First-principles data

Crystal, Space group, System, Method, Remark, Result
wurtzite magnesium telluride, -, "(11-20) surface plane, 6.9 Å film", GGA-PBE, -, surface energy 0.3 J/m2
CdPbSSe, #160, -, r²SCAN, -, formation energy -0.6 eV/atom
Bi3SeTe2, #156, "bromine-for-selenium substitution (site 1 of 2), 1 in 6", PET-OMat-S+D3(BJ) (machine-learned potential), -, substitution energy -0.4 eV
PbS2Zn, #8, "(010) surface plane, 7.6 Å film", RPBE, "doubtful: the cells may differ in a second way, such as a distortion that only some of them made, so their differences needn't come from the stated change", electron affinity 3.0 eV
AlAsIn2Sb2, #44, "(100) surface plane, 6.6 Å film", HSE06, -, electron affinity 4.4 eV
WC-type NbN, P-6m2, "Bi substituting for Nb, 5.56% Bi", GGA-PBEsol, -, lattice constant a 2.952 Å; lattice constant c 2.888 Å; mean distance from the doped site to its 6 nearest neighbours 2.420 Å; change in volume per atom 2.247 %
ordered W0.5Mo0.5Ge0.5Si1.5, #99, "neutral silicon on the tungsten site, 24-atom cell, from the pure elements", MACE-MPA-0 (machine-learned potential), -, formation energy 3.7 eV
CCrNTi, #123, -, LDA, not the ground state, net magnetic moment 0.4 μB/atom
Ti5Nb, Cm, "(010) surface, 4.3 Å film", optB88-vdW, -, work function 3.6 eV
Al4Se3S, P3m1, "As substituting for S, 1 in 4", HSE03, doubtful, net spin moment of the cell 0.985 μB
NiFe, C2/m, "(001) surface, 4.3 Å film", vdW-DF-C09, doubtful: it includes the strain energy of another functional's geometry, surface energy 3.3 J/m2
GeSi11, Pmm2, "neutral O interstitial, 24-atom cell, Si-rich", GGA-PBE, -, formation energy -2.6 eV